First-principles data

* interstitial O in non-crystalline In-Ga oxide of metal ratio In:Ga = 1:1, at a site where it rests at charge 0 as a peroxide ion, with O bonded to Ga at 1.89 Å, In at 2.21 Å, and O bonded to In at 2.15 Å, Ga at 2.27 Å, In at 2.37 Å, Fermi level at the conduction band minimum, against ½O2: DD-PBE0 (remark: a learned potential made the glass; not checked against measurements, and a related check on crystals missed; one site in one model) energy required to form the defect in charge state 0 1.39 eV, energy required to form the defect in charge state -2 -1.29 eV
* monoclinic ZrO₂, (v_O + Hᵢ) complex, charge -2, spin 1/2, on the O site with 4 Zr at a mean 2.21 Å, about C1 symmetry, nucleus: O with 3 Zr at 2.05 to 2.15 Å, 5.19 Å from the atom with the most spin: HSE06 hybrid DFT oxygen-17 hyperfine interaction tensor eigenvalue closest to zero -6.93 MHz, ¹⁷O principal hyperfine coupling constant (middle by magnitude) -7.09 MHz, ¹⁷O principal hyperfine coupling constant (largest in magnitude) -10.0 MHz, core contribution to the ¹⁷O Fermi contact term 0.44 MHz
* CO₂ adsorbate on Mo(110): rev-vdW-DF2 shortest adsorbate-to-substrate O–Mo bond distance 2.16 angstrom, shortest adsorbate-to-substrate C–Mo bond distance 2.10 angstrom, O-C bond length of the adsorbed species 1.36 angstrom
* α-cristobalite SiO₂(101) surface with 4.9 single silanol groups per nm², C atom (in C7H12HfNS; bonded to 3 H and N; one of 2 alike) of the adsorbed product of the step O-Hf(C5H5)(NMe2)2* + H2S → O-Hf(C5H5)(NMe2)(SH)* + HNMe2 (earlier: HfCp(NMe2)3 binds at O-H and loses NMe2 as HNMe2), at a coverage of 0.61/nm²: PBEsol ΔSCF on r²SCAN+rVV10 geometries (remark: its lab check passed, but had no case like this; the product may have lower forms) C 1s binding energy (referenced to the vacuum level of the adsorbate-free surface, calibrated to one measured line) 291.00 eV
* yttrium aluminum silicide (Y₂Al₃Si₂) (C2/m, no. 12), r2SCAN-optimized geometry with lattice parameters b < c < a: r2SCAN meta-GGA average Fermi velocity 7.41 ×10⁵ m/s
* low-density amorphous structure of InGaZnO₄ at 5.53 grams per cubic centimetre, Ga atom (bonded to 4 O; to 5 O without the defect; 2.24 Å from the defect) at an O vacancy (charge +2; the missing O was bonded to 2 Ga and 3 Zn; nearest metals Zn at 2.1 Å, Ga at 2.2 Å, Zn at 2.4 Å, Zn at 2.4 Å and Ga at 2.8 Å): HSE06 on r²SCAN geometries (remark: such values missed their lab check; a learned potential made the glass; includes a lasting rearrangement of the glass) ⁷¹Ga QCC (C_Q) -18.1 MHz
* cyclo[C(CH₂CH₃)(SiI₂)CHCHCHCH](ads) → cyclo[C(CH₂CH₃)(SiI)CHCHCHCH](ads) + I(ads) on the Ni-terminated (100) surface of δ-Ni₂Si, indexed with b < a < c: rev-vdW-DF2 (remark: not checked against measurements) energy change of the surface reaction, each species adsorbed on its own -0.63 eV
* wurtzite AlN (P6₃mc, no. 186), N_Al defect, charge +1, spin 1/2, about Cs symmetry, nucleus: Al with 4 N at 1.86 to 2.11 Å, 3.12 Å from the atom with the most spin: r²SCAN on HSE06 geometries N↑ − N↓ in the atom's Voronoi cell 0.017 electrons
* rutile TiO2 with 1 Bi for Ti and 1 interstitial H in 8 formula units, lowest arrangement found, stress-free, space group P1, the ideal rutile cell's axes a ≤ b: DFT-LDA (remark: not checked against measurements; the cell is polar, so this may be a frozen ferroelectric's response; undoped rutile TiO2 comes out much too soft; includes local shifts around the defects) ionic polarization calculated from formal charges 16.1 μC/cm²
* Y₂O₃ model cluster Y(OH)F(H₂O)-OY(OH)₂(H₂O) at the second intermediate of its yttrium–oxygen bond cleavage by HF in aqueous medium, 3 further explicit waters, etchant at 1 mol/L, a path on which the metal first binds the new group; at this point: with the bond whole and a new group other than water on the metal: ωB97M-V/SMD//B3LYP-D4 Wiberg bond order between the central Y and the leaving O 0.20, partial charge on the central Y from IAO population analysis 1.48 e, leaving-oxygen IAO charge -0.67 e
* single gas-phase pair of neutral Co and Ge atoms, different orbitals for different spins, lowest state found: scalar-relativistic MP2 (remark: less sure, as one determinant describes the pair poorly; unlike r2SCAN's) difference between the numbers of majority- and minority-spin electrons at 1.8 Å 3, difference between the numbers of majority- and minority-spin electrons at 2 Å 3
* single gas-phase pair of neutral N and Sb atoms, lowest-energy state found, with respect to the isolated atoms: scalar-relativistic PBE0 (remark: not checked against measurements) interatomic potential at 1 Å 62.97 eV, interatomic potential at 1.1 Å 38.17 eV, interatomic potential at 1.2 Å 21.54 eV, interatomic potential at 1.3 Å 10.82 eV, interatomic potential at 1.4 Å 4.166 eV, interatomic potential at 1.5 Å 0.230 eV
* Co at the (112̄2)[11̄00] symmetric tilt grain boundary of hcp Ru, areal solute density 1/0.95 nm⁻²: r2SCAN meta-GGA (remark: only its sign was checked against measurements; the host has moments that may be an artifact) Rice-Wang strengthening energy per solute atom (positive = strengthening, negative = embrittling), solute in its most stable site on either fracture surface -0.52 eV, work of separation with solute minus that without, per area (solute at the most stable site of either fracture surface) -0.09 J/m2
* amorphous In-Ga oxide (In:Ga = 3:1), In atom (bonded to 5 O; 3.51 Å from the defect) at interstitial H (charge +1; as a hydroxyl; nearest metals In at 2.6 Å, In at 2.7 Å, In at 2.8 Å, Ga at 2.9 Å and In at 3.5 Å): r2SCAN meta-GGA (remark: such values missed their lab check, which had only other elements; a learned potential made the glass) QCC C_Q for In-115 -236 MHz, quadrupolar asymmetry parameter ηQ 0.17
* gaseous FeCpEt(CO)⁻, rearranged, anion of: carbonyl(cyclopentadienyl)(ethyl)iron: ωB97M-V//ωB97X-D3(BJ) spin multiplicity of the ground state 2
* Al/Ir-terminated IrAl(110) with adsorbed BBB: rev-vdW-DF2 shortest adsorbate-to-substrate B–Ir bond distance 1.96 angstrom, shortest adsorbate-to-substrate B–Al bond distance 2.28 angstrom, r_max(B–B), adsorbate-internal bonds 1.62 angstrom
* gaseous MnMe(CO)4⁻, doublet, anion of: tetracarbonyl(methyl)manganese: ωB97X-D3(BJ) minimum Hirshfeld spin population on a single CO ligand 0.00, highest Hirshfeld spin population on one carbonyl ligand 0.14
* gas-phase reaction Si(NH2)2(NMe2)2 → Si(NH2)2(NMe2) + NMe2: PBE0-D3(BJ) Si-L bond length in the reactant (L = leaving ligand, bound through N) 1.721 angstrom, total WMBO to the leaving ligand 0.81, relaxed force constant of the bond that breaks 408 N/m, Σq_Bader over the atoms of the leaving ligand, reactant state -0.79 e, vertical electronic dissociation energy (unrelaxed fragments) 413 kJ/mol
* bare (110)-oriented tungsten surface, F atom (bonded to 2 W of the surface; one of 2 alike) of reacted F2 (split into 2 × F (on W)), at a coverage of 0.88/nm²: PBEsol ΔSCF on r²SCAN+rVV10 geometries (remark: not checked against measurements; other products may be lower) F 1s binding energy plus the adsorbate-free surface's work function, minus the same level's binding energy for F bonded to F in gas-phase F₂ -7.43 eV
* gas-phase reaction PCl2(NH2) → PCl2 + NH2: a collision-limit estimate on r²SCAN-D4//PBE0-D3(BJ) (remark: not checked against measurements) log₁₀ of the upper-bound high-pressure-limit rate coefficient in s⁻¹ at 200 °C -16.8, log₁₀ of the upper-bound high-pressure-limit rate coefficient in s⁻¹ at 300 °C -10.8, log₁₀ of the upper-bound high-pressure-limit rate coefficient in s⁻¹ at 400 °C -6.5
* polar orthorhombic HfO₂ (space group Pca2₁), (111) layer biaxially strained by -1%: DFT (PBEsol) (remark: not checked against measurements) one third of the trace of the static dielectric tensor at fixed strain 21.6, clamped out-of-plane dielectric constant of the film (static) 22.4, orientationally averaged ε∞ 5.14, long-axis (a) static dielectric constant, strain-clamped 19.3, static relative permittivity εr along the b axis at constant strain 23.8, static dielectric constant along the polar c axis at fixed strain 21.6
* aqueous oxidation of the Si-C bond of Si(OSiH3)3-CH3 (a cluster model of a low-k organosilicate) by H2O2 with F⁻, 3 extra explicit H2O, preassociated etchant at 1 mol/L, multistep oxidation: ωB97M-V/SMD//B3LYP-D4 (remark: this method missed its lab check) reactant complex (RC) electronic energy relative to infinitely separated reactants -28.7 kJ/mol, electronic energy of TS1 (Si–O bond formation and H transfer) relative to the separated reactants 17.5 kJ/mol, electronic energy of the intermediate adduct with respect to the isolated reactants 6.6 kJ/mol, electronic energy of the second transition state relative to the separated reactants (C-O forms, Si-C breaks, O-O breaks and H transfer) 96.8 kJ/mol, electronic energy of the post-reaction complex with respect to the separated reactants -375.7 kJ/mol
* S-site Sb in free-standing 2H-MoS₂ single layer: rev-vdW-DF2 charge state with the lowest formation energy at midgap EF -1 e
* CH₃ adsorbed on Rh(111) already carrying 9.9 CO adsorbates per square nanometre, lateral cell area: 1.01 nm²: RPBE//rev-vdW-DF2 (remark: the same calculation in rev-vdW-DF2 missed its lab check on clean surfaces) adsorbate binding energy (negative = attractive) -0.64 eV, change in adsorption energy relative to the clean surface (positive = weaker binding) 0.78 eV
* gas-phase reaction AlMe2(OiPr) → AlHMe2 + Me2CO: transition-state theory on r²SCAN-D4//PBE0-D3(BJ) (remark: not checked against measurements; the saddle lies below the separated products) log10 k∞ (s⁻¹) at 200 °C -2.0, log10 k∞ (s⁻¹) at 300 °C 1.6, log10 k∞ (s⁻¹) at 400 °C 3.5
* BN (F-43m), Cl on N's site, charge +1, 1 unpaired electron, no free-carrier scattering: r²SCAN + T-matrix and Boltzmann transport (remark: this method missed its lab check on dopants that give free carriers; the defect's scattering is probably a little low; leaves out scattering by the defect's spin or reorientation) phonon thermal conductivity at 300 K and a defect density of 1 × 10¹⁷ cm⁻³ 812 W m-1 K-1, κ_lat(300 K) at a defect concentration of 1×10¹⁸ cm⁻³ 795 W m-1 K-1, phononic thermal conductivity at 300 K with 1 × 10¹⁹ defects per cubic centimetre 682 W m-1 K-1, κL at 300 K with 1 × 10²⁰ defects/cm³ 400 W m-1 K-1, phonon thermal conductivity at 300 K and a defect density of 1 × 10²¹ cm⁻³ 171 W m-1 K-1
* intermetallic KIn₄ (I4/mmm, no. 139), r²SCAN geometry: HSE06 + Boltzmann transport with a constant mean free path (remark: the same calculation in r2SCAN missed its lab check; the mean Hall coefficient's sign depends on the scattering that is assumed; so anisotropic that a polycrystal's value can lie far from the mean) ordinary low-field Hall coefficient RH for B ∥ a at 295 K (negative for electrons) 0.604 ×10⁻¹⁰ m³/C, initial slope dρ_H/dB of the ordinary Hall resistivity at 295 K for B ∥ c (negative if electron-like) 3.73 ×10⁻¹⁰ m³/C, ordinary Hall coefficient R0 in the weak-field limit at 295 K, averaged over directions (negative for electron-like carriers) 1.64 ×10⁻¹⁰ m³/C
* gaseous (bis(trimethylsilyl)amido)diethylindium (InEt2(hmds)), In atom (bonded to N and 2 C), molecule in isolation: r²SCAN ΔSCF on r²SCAN+rVV10 geometries (remark: its lab check passed, but lacked some of these elements; its calibration, in a metal, may not carry over) In 3d5/2 core-electron binding energy (CEBE) relative to vacuum after calibration to a single measured line 450.26 eV
* bare Ru(0001) surface relative to amorphous SiO₂ with 4.1 OH nm⁻², initial uptake of pentakis(dimethylamido)tantalum after the inhibitor aniline (100 Pa; a full layer wherever it stays), gas-phase precursor at a pressure of 10 Pa: transition-state theory on rev-vdW-DF2//r²SCAN+rVV10 (no better than guessing on published processes) (remark: this method missed its lab check on sticking probabilities; first steps on ideal surfaces, not a film's selectivity; one patch of a glass that a learned potential made; the slab has a lower form; this approach missed its lab check on selectivity; uptake on Ru(0001) may be too high) log10 of the ratio of the uptake rate on Ru(0001) to that on SiO₂ at 150 °C -6.9, log10 of the ratio of the uptake rate on Ru(0001) to that on SiO₂ at 250 °C -7.5, log10 of the ratio of the uptake rate on Ru(0001) to that on SiO₂ at 350 °C -7.9
* bare α-Al2O3(0001), Cl atom (bonded to Zr, and to Al of the surface; Cl-Zr 2.62 Å, Cl-surface Al 2.27 Å; one of 2 alike) of intact adsorbed ZrCl4, coverage 0.73 per nm²: HSE06 ΔSCF on r²SCAN+rVV10 geometries (remark: its lab check passed, but had no case like this) Cl 2p3/2 binding energy (referenced to the vacuum level of the adsorbate-free surface, calibrated to one measured line) 204.61 eV
* gas-phase dissociative ionization e⁻ + Al(iPr)Cl2 → Al(iPr)Cl⁺ + Cl + 2 e⁻: ωB97M-V//ωB97X-D3(BJ) (remark: not checked against measurements) thermochemical threshold at 0 K 11.79 eV
* amorphous Ga-Zn-O with Ga:Zn = 5:1, O atom (bonded to 3 Ga; 2.85 Å from the defect) at an O vacancy holding two H (charge 0; as two H on metals; the missing O was bonded to 3 Ga; nearest metals Ga at 1.6 Å, Ga at 2.0 Å, Ga at 2.1 Å, Ga at 3.5 Å and Ga at 3.5 Å): r2SCAN meta-GGA (remark: not checked against measurements; a learned potential made the glass; with the core hole its sign may differ) O 1s XPS binding energy shift (initial-state approximation) referenced to the mean of all O sites in the defect-free film 0.65 eV, change in the atom's initial-state O 1s binding energy on introducing the defect 0.06 eV